rhombohedral Fe3Co3Ni2 [R-3m, no. 166], start: PBEsol / G0W0 from PBEsol / τ_e at 2 eV (G₀W₀, PBEsol starting point) 2.8 fs / electron λ_inel (2 eV, G₀W₀ on PBEsol) 1.9 nm / quasihole lifetime at 2 eV from one-shot GW on top of PBEsol 2.9 fs / hole inelastic mean free path at 2 eV (G0W0 on top of PBEsol) 0.5 nm / electron λ_inel (5 eV, G₀W₀ on PBEsol) 1.2 nm / λ_maj/λ_min for 2 eV electrons (G0W0/PBEsol) 18.8
orthorhombic HoScHg [Pnma, no. 62] / r2SCAN, from the Fermi surface / average Drude plasma frequency 1.51 eV
tetragonal Li2BeSnTe4 [I-4, no. 82] / r2SCAN+rVV10 / volume 29.2 Å³ per atom
tetragonal Sc4AlP5 [I4/m, no. 87] / r2SCAN, with independent particles / extinction coefficient k of the film at 365 nm 2.14 / optical constant n of the film at a wavelength of 365 nm 2.98
Li6ZrNb4Mo3Ru8Ge8 [R3m], temperature: 300 / Boltzmann equation in PET-MAD, on a structure that the potential relaxed and DFT didn't / Tr(κ_L)/3 at room temperature (BTE, ML interatomic potential) 7.86 W m⁻¹ K⁻¹ / direction-averaged LTC in the isotopically pure limit at room temperature (MLP-based phonon BTE) 8.49 W m⁻¹ K⁻¹ / average phonon linewidth-to-frequency ratio at room temperature from the Boltzmann transport equation with a machine-learned interatomic potential 0.53 % / relative weight of the Wigner coherence term in κ_lat at room temperature (BTE with an ML interatomic potential) 6.11 % / four-phonon scattering rate normalized to the total rate for heat-carrying phonons at room temperature (BTE with MLP force constants) 4.9 % / Λ_50 at room temperature (phonon BTE, MLIP) 32.9 nm
orthorhombic RhIrS3 [Pca2_1, no. 29] / r2SCAN+rVV10 / bulk modulus B_0 182 GPa
cubic Ta2O3N [Pn-3m, no. 224] / r2SCAN / volume 10.2 Å³ per atom
monoclinic PtHfO4 [P2/c, no. 13] / r2SCAN / volume 11.6 Å³ per atom